Simulation summary

At the r2SCAN with HSE06 band edges level, the aluminum vacancy (V_Al) in Al₂CuAgO₄ (space group #187) (defect formation energy minimized over growth conditions) (remark: further charges may be stable) shows a formation energy with Fermi level at valence band top (charge -2) of 5.94 eV and a formation energy with Fermi level at valence band top (charge -3) of 6.64 eV.

At the HSE level, a K₃O₃N(100) slab (space group #108) (terminated by K over O, from the bulk band edges) shows an electron affinity of 1.09 eV.

At the r²SCAN level, a D023 Pd₃Mn(001) slab (space group #139) (terminated by 2 Pd over MnPd) shows a work function of 4.97 eV.

At the r2SCAN with HSE06 band edges level, niobium at the uranium position (Nb_U) in UCaBa₂O₆ (space group #12) shows a transition level above valence band (+1/0) of 0.87 eV, a transition level below conduction band (+1/0) of 3.24 eV, a transition level above valence band (0/-1) of 1.04 eV and a transition level below conduction band (0/-1) of 3.07 eV.